{"formula": "GaAlB2P4", "sg": "Amm2", "case": "-3% (001) biaxial strain, out-of-plane dimension fixed", "xc": "PET-MAD-S 1.6 (machine-learned potential)", "lowest zone-center optical phonon frequency (negative if imaginary) [cm^-1]": 114.5}
{"formula": "LiGaS2", "sg": "I-42d", "xc": "HSE", "lowest zone-center optical phonon frequency (negative if imaginary) [cm^-1]": 123.6}
{"formula": "Ba2Sr2P2O", "sg": "I4/mmm", "xc": "HSE", "lowest zone-center optical phonon frequency (negative if imaginary) [cm^-1]": 55.56}
{"formula": "YGaOSe2", "sg": "P4/nmm", "xc": "MACE-MPA-0 (machine-learned potential)", "lowest zone-center optical phonon frequency (negative if imaginary) [cm^-1]": -89.07}
{"formula": "RuPt", "sg": "P4/mmm", "case": "+1.8% shear strain between [100] and [001]", "xc": "HSE", "lowest zone-center optical phonon frequency (negative if imaginary) [cm^-1]": 161.5}
{"formula": "BaAuSi", "sg": "P63/mmc", "xc": "GGA-PBEsol", "lowest zone-center optical phonon frequency (negative if imaginary) [cm^-1]": 49.60, "ab-plane electron-phonon resistivity at room temperature [μΩ cm]": 25.39, "e-ph resistivity at room temperature (I ∥ c) [μΩ cm]": 179.4, "electron-phonon mass enhancement parameter λ": 0.558, "electron mean free path at room temperature [nm]": 4.167}
{"formula": "antiperovskite Co3ZnC", "xc": "HSE", "remark": "doubtful", "lowest zone-center optical phonon frequency (negative if imaginary) [cm^-1]": 158.4}
{"formula": "Zr3Ti2NbN6", "sg": "P3m1", "xc": "GGA-PBEsol", "lowest zone-center optical phonon frequency (negative if imaginary) [cm^-1]": 103.9}
{"formula": "MnPdCuGe2", "sg": "I-4m2", "xc": "HSE", "lowest zone-center optical phonon frequency (negative if imaginary) [cm^-1]": 31.59}
{"formula": "TiMnCoSn", "sg": "F-43m", "case": "(001) plane strained biaxially by +3%", "xc": "HSE", "lowest zone-center optical phonon frequency (negative if imaginary) [cm^-1]": 205.4}
{"formula": "SrLiBi", "sg": "P-6m2", "xc": "GGA-PBEsol", "lowest zone-center optical phonon frequency (negative if imaginary) [cm^-1]": 74.48}
{"formula": "In4GaP4Sb", "sg": "Imm2", "case": "under 1.5 GPa", "xc": "GGA-PBEsol", "lowest zone-center optical phonon frequency (negative if imaginary) [cm^-1]": 30.34}
{"formula": "Ga2Al3P4As", "sg": "Imm2", "case": "under 2 GPa", "xc": "r²SCAN", "lowest zone-center optical phonon frequency (negative if imaginary) [cm^-1]": 80.73}
{"formula": "Zr2TaNbGe2", "sg": "Immm", "xc": "HSE", "lowest zone-center optical phonon frequency (negative if imaginary) [cm^-1]": 121.1}
{"formula": "Mg2HgZn2S5", "sg": "R3m", "xc": "GGA-PBEsol", "lowest zone-center optical phonon frequency (negative if imaginary) [cm^-1]": 22.73}
{"formula": "rocksalt InAs", "case": "under uniaxial strain of -3% in the [110] direction", "xc": "PET-MAD-S 1.6 (machine-learned potential)", "lowest zone-center optical phonon frequency (negative if imaginary) [cm^-1]": 104.3}
{"formula": "W4Cr", "sg": "I4/m", "xc": "GGA-PBEsol", "lowest zone-center optical phonon frequency (negative if imaginary) [cm^-1]": 143.6}
{"formula": "AcAg2BS4", "sg": "I222", "case": "under uniaxial strain of -2.4% in the [100] direction", "xc": "r²SCAN", "lowest zone-center optical phonon frequency (negative if imaginary) [cm^-1]": 23.42}
{"formula": "ordered HgS0.25Te0.75", "sg": "Cm", "xc": "PET-OMat-S (machine-learned potential)", "lowest zone-center optical phonon frequency (negative if imaginary) [cm^-1]": 18.21}
{"formula": "C54 TiGe2", "sg": "Fddd", "case": "-1.5% uniaxial strain along [001]", "xc": "GGA-PBEsol", "lowest zone-center optical phonon frequency (negative if imaginary) [cm^-1]": 92.85}
{"formula": "Ag3BiSe4", "sg": "C2/m", "xc": "MACE-MPA-0 (machine-learned potential)", "lowest zone-center optical phonon frequency (negative if imaginary) [cm^-1]": 36.75}
{"formula": "CsIrTe2", "sg": "P6_3/mmc", "xc": "B3LYP", "lowest zone-center optical phonon frequency (negative if imaginary) [cm^-1]": 22.45}
{"formula": "SiC", "sg": "P3m1", "case": "under uniaxial strain of -3% in the [11-20] direction", "xc": "Vashishta (force field)", "lowest zone-center optical phonon frequency (negative if imaginary) [cm^-1]": 148.7}
{"formula": "CuAu2", "sg": "C2/m", "case": "constrained to the PdAu2 lattice", "xc": "r²SCAN", "lowest zone-center optical phonon frequency (negative if imaginary) [cm^-1]": 38.04}
{"formula": "Sc2RuIr", "sg": "P4/mmm", "xc": "LDA", "lowest zone-center optical phonon frequency (negative if imaginary) [cm^-1]": 132.9}
{"formula": "LaGaZn", "sg": "C2/m", "xc": "GGA-PBEsol", "lowest zone-center optical phonon frequency (negative if imaginary) [cm^-1]": 63.86, "electron-phonon mass enhancement parameter λ": 0.295, "electron mean free path at room temperature [nm]": 6.782}
{"formula": "ordered MoSn1.5Si0.5", "sg": "Fmm2", "xc": "HSE", "lowest zone-center optical phonon frequency (negative if imaginary) [cm^-1]": 114.8}
{"formula": "Cu3AsO2Se2", "sg": "C2", "xc": "r²SCAN", "lowest zone-center optical phonon frequency (negative if imaginary) [cm^-1]": 59.70}
{"formula": "ordered SrTe0.2Se0.8", "sg": "I4/mmm", "case": "under 1 GPa", "xc": "r²SCAN", "lowest zone-center optical phonon frequency (negative if imaginary) [cm^-1]": 39.02}
{"formula": "zinc-blende BeS", "sg": "F-43m", "case": "-1% uniaxial strain along [110]", "xc": "GGA-PBEsol", "lowest zone-center optical phonon frequency (negative if imaginary) [cm^-1]": 575.9, "orientation-averaged phonon thermal conductivity at room temperature [W m⁻¹ K⁻¹]": 186.4, "lattice thermal conductivity (κxx + κyy + κzz)/3 at room temperature with one isotope per element [W m⁻¹ K⁻¹]": 206.7}
{"formula": "Ca2GaSbO6", "sg": "C2/m", "xc": "GGA-PBEsol", "lowest zone-center optical phonon frequency (negative if imaginary) [cm^-1]": 81.44, "mean clamped-ion dielectric constant": 4.358, "directionally averaged long-wavelength refractive index": 2.087}
{"formula": "FeSi2", "sg": "P4/mmm", "case": "(001) plane strained biaxially by -2.4%", "xc": "SG4", "lowest zone-center optical phonon frequency (negative if imaginary) [cm^-1]": 237.2}